one P atom on free-standing monolayer h-BN with a single B vacancy
functional: HSE06-D3(BJ) on r2SCAN+rVV10 geometries
remark: r2SCAN+rVV10 missed the one such barrier measured; partly strain, at r2SCAN+rVV10's lattice constant
energy relative to the free atom (at the transition state for passing through): -6.77 eV
energy relative to an adatom on the pristine sheet (at the transition state for passing through): -6.60 eV

one Cr atom on suspended single-layer 1T-TiS2 with a closest-spaced pair of V_S, one per face
functional: r2SCAN+rVV10
remark: this method missed its lab check; includes a lasting relaxation of the sheet; the empty opening is metastable
energy relative to the free atom (at the transition state for passing through): -1.59 eV
energy relative to bulk Cr (at the transition state for passing through): 2.16 eV
energy relative to an adatom on the pristine sheet (at the transition state for passing through): 1.68 eV

one Y atom on free-standing monolayer 1H-WS2 with two neighbouring empty S columns
functional: r2SCAN+rVV10
remark: this method missed its lab check
energy relative to the free atom (at the transition state for passing through): -1.93 eV
energy relative to bulk Y (at the transition state for passing through): 2.40 eV
energy relative to an adatom on the pristine sheet (at the transition state for passing through): 0.04 eV

isolated Mn atom on defective free-standing ML 1T-ZrS2 (one V_S, upper S sublayer)
functional: RPBE on r2SCAN+rVV10 geometries
remark: the same calculation in r2SCAN+rVV10 missed its lab check
energy relative to the free atom (at the transition state for passing through): -0.51 eV
energy relative to an adatom on the pristine sheet (at the transition state for passing through): 1.98 eV

isolated Ir atom on defective free-standing ML 1T-HfSe2 (one V_Se, upper Se sublayer)
functional: r2SCAN+rVV10
remark: this method missed its lab check; may not be converged
energy relative to the free atom (at the transition state for passing through): -5.74 eV
energy relative to bulk Ir (at the transition state for passing through): 1.84 eV
energy relative to an adatom on the pristine sheet (at the transition state for passing through): -0.86 eV

one In atom on suspended single-layer 1T-TiS2 with a closest-spaced pair of V_S, one per face
functional: r2SCAN+rVV10
remark: this method missed its lab check; includes a lasting relaxation of the sheet; the empty opening is metastable
energy relative to the free atom (at the transition state for passing through): -1.22 eV
energy relative to bulk In (at the transition state for passing through): 1.42 eV
energy relative to an adatom on the pristine sheet (at the transition state for passing through): 1.75 eV

isolated Hf atom on a suspended pristine 1H-MoS2 monolayer
functional: r2SCAN+rVV10
remark: this method missed its lab check
energy relative to the free atom (at the transition state for passing through): -0.31 eV
energy relative to bulk Hf (at the transition state for passing through): 6.37 eV

isolated W atom on defective free-standing ML 1T-PtSe2 (one V_Se, upper Se sublayer)
functional: RPBE on r2SCAN+rVV10 geometries
remark: the same calculation in r2SCAN+rVV10 missed its lab check; may not be converged
energy relative to the free atom (at the transition state for passing through): -2.26 eV

one Li atom on defect-free freestanding single-layer 1T-HfS2
functional: HSE06+rVV10 on r2SCAN+rVV10 geometries
remark: the same calculation in r2SCAN+rVV10 missed its lab check; may not be converged
energy relative to the free atom (at the transition state for passing through): 1.22 eV

one Br atom on free-standing monolayer h-BN with a divacancy
functional: rev-vdW-DF2 on r2SCAN+rVV10 geometries
remark: r2SCAN+rVV10 missed the one such barrier measured; bonds of the sheet break open; partly strain, at r2SCAN+rVV10's lattice constant
energy relative to the free atom (at the transition state for passing through): -2.56 eV
energy relative to ½ Br2 (at the transition state for passing through): -1.32 eV
energy relative to an adatom on the pristine sheet (at the transition state for passing through): -1.97 eV

isolated Mo atom on free-standing monolayer h-BN with a tetravacancy (one N and its 3 neighbours removed) whose 6 rim sites are occupied by O
functional: r2SCAN+rVV10
remark: this method missed its lab check; the top is a crossing of two electronic states
energy relative to the free atom (at the transition state for passing through): 0.71 eV
energy relative to bulk Mo (at the transition state for passing through): 6.70 eV
energy relative to an adatom on the pristine sheet (at the transition state for passing through): 0.96 eV

one hydrogen atom on suspended defect-free graphene
functional: r2SCAN+rVV10
remark: not checked against measurements; roughly relaxed, and needn't be a minimum or a saddle
energy relative to the free atom (held at the neck of the widest channel): 3.57 eV

single In atom on freestanding 1H-MoTe2 monolayer with an Te divacancy formed by removing the top and bottom Te atoms of one column
functional: RPBE on r2SCAN+rVV10 geometries
remark: the same calculation in r2SCAN+rVV10 missed its lab check; the top is a crossing of two electronic states
energy relative to the free atom (at the transition state for passing through): -0.25 eV
energy relative to an adatom on the pristine sheet (at the transition state for passing through): 0.35 eV

one N atom on free-standing pristine hexagonal bilayer SiO2
functional: HSE06-D3(BJ) on r2SCAN+rVV10 geometries
remark: r2SCAN+rVV10 missed the one such barrier measured; partly strain, at r2SCAN+rVV10's lattice constant
energy relative to the free atom (at the transition state for passing through): 0.33 eV
energy relative to ½ N2 (at the transition state for passing through): 5.20 eV

single Cl atom interacting with a perfect free-standing monolayer of 1H-WS2
functional: HSE06-D3(BJ) on r2SCAN+rVV10 geometries
remark: r2SCAN+rVV10 missed the one such barrier measured; partly strain, at r2SCAN+rVV10's lattice constant
energy relative to the free atom (at the transition state for passing through): 7.61 eV
energy relative to ½ Cl2 (at the transition state for passing through): 8.93 eV

one tantalum atom on an unsupported 1H-MoS2 monolayer with two neighbouring sulfur vacancies on the upper side
functional: RPBE on r2SCAN+rVV10 geometries
remark: the same calculation in r2SCAN+rVV10 missed its lab check
energy relative to the free atom (at the transition state for passing through): -2.88 eV
energy relative to an adatom on the pristine sheet (at the transition state for passing through): -0.57 eV

one W atom on free-standing monolayer 1H-MoS2 with three empty S columns about one ring
functional: rev-vdW-DF2 on r2SCAN+rVV10 geometries
remark: the same calculation in r2SCAN+rVV10 missed its lab check; may not be converged
energy relative to the free atom (at the transition state for passing through): -5.79 eV
energy relative to an adatom on the pristine sheet (at the transition state for passing through): -3.66 eV

one Co atom on free-standing nanoporous graphene with a F-terminated one-ring pore (6 C atoms removed, 6 rim atoms each bonded to one F)
functional: rev-vdW-DF2 on r2SCAN+rVV10 geometries
remark: the same calculation in r2SCAN+rVV10 missed its lab check
energy relative to the free atom (at the transition state for passing through): -0.39 eV
energy relative to an adatom on the pristine sheet (at the transition state for passing through): 0.39 eV

Rh/h-BN free-standing monolayer with a pentagon-heptagon grain boundary, tilt angle 21.8°, homoelemental N-N bonds (one Rh atom)
functional: RPBE on r2SCAN+rVV10 geometries
remark: the same calculation in r2SCAN+rVV10 missed its lab check; the highest hop lies on one face, not in the crossing
energy relative to the free atom (at the transition state for passing through): 0.44 eV
energy relative to an adatom on the pristine sheet (at the transition state for passing through): 1.03 eV

one Ag atom on free-standing graphene with a Stone-Wales defect
functional: HSE06+rVV10 on r2SCAN+rVV10 geometries
remark: the same calculation in r2SCAN+rVV10 missed its lab check; the atom heals the defect
energy relative to the free atom (at the transition state for passing through): 5.81 eV
energy relative to an adatom on the pristine sheet (at the transition state for passing through): 5.99 eV

one Pt atom on free-standing monolayer 1H-MoS2 with Re in place of one Mo
functional: HSE06+rVV10 on r2SCAN+rVV10 geometries
remark: the same calculation in r2SCAN+rVV10 missed its lab check; the top is a crossing of two electronic states
energy relative to the free atom (at the transition state for passing through): 0.27 eV
energy relative to an adatom on the pristine sheet (at the transition state for passing through): 3.15 eV

one Ir atom on free-standing monolayer 1H-MoS2 with O in place of one S of the upper face
functional: HSE06+rVV10 on r2SCAN+rVV10 geometries
remark: the same calculation in r2SCAN+rVV10 missed its lab check
energy relative to the free atom (at the transition state for passing through): -0.41 eV
energy relative to an adatom on the pristine sheet (at the transition state for passing through): 2.61 eV

one Ti atom on free-standing pristine monolayer 1H-MoS2, at 6% biaxial tension
functional: HSE06+rVV10 on r2SCAN+rVV10 geometries
remark: the same calculation in r2SCAN+rVV10 missed its lab check; may not be converged; the highest hop lies on one face, not in the crossing
energy relative to the free atom (at the transition state for passing through): -3.17 eV

one Na atom on suspended single-layer 1T-SnS2 with a closest-spaced pair of V_S, one per face
functional: HSE06+rVV10 on r2SCAN+rVV10 geometries
remark: the same calculation in r2SCAN+rVV10 missed its lab check
energy relative to the free atom (at the transition state for passing through): -0.63 eV
energy relative to an adatom on the pristine sheet (at the transition state for passing through): 1.57 eV